First-principles data

Calculations on La3Rh2Pd2Ge4 (#71) with DFT-r2SCAN yield a unscreened plasma energy of free electrons of 2.77 eV, a least unscreened plasma energy over polarisations of 2.38 eV, a lowest plasmon of 12.95 eV, a sunlight absorbed by an opaque piece of 49 %, a daylight through a 10 nm film of 35 % and a width of hyperbolic range of 0.00 eV.
Calculations on Y6GeTe2S3 (#12) with DFT-r2SCAN yield a unscreened plasma energy of free electrons of 3.36 eV, a least unscreened plasma energy over polarisations of 3.11 eV, a lowest plasmon of 16.65 eV, a sunlight absorbed by an opaque piece of 55 %, a daylight through a 10 nm film of 55 % and a width of hyperbolic range of 0.00 eV.
With DFT-r2SCAN, we obtain for NdCu4P2 (Pnnm) a unscreened plasma energy of free electrons of 2.28 eV, a lowest plasmon of 16.60 eV, a sunlight absorbed by an opaque piece of 49 %, a daylight through a 10 nm film of 26 %, a width of hyperbolic range of 0.00 eV and a mean interband ε2 from 800 to 2500 nm of 29.
Calculations on La4Zn2N (#12) with DFT-r2SCAN yield a unscreened plasma energy of free electrons of 2.90 eV, a least unscreened plasma energy over polarisations of 2.45 eV, a lowest plasmon of 11.52 eV, a plasmonic quality −ε1/ε2 at 633 nm of 0.59, a sunlight absorbed by an opaque piece of 39 % and a daylight through a 10 nm film of 34 %.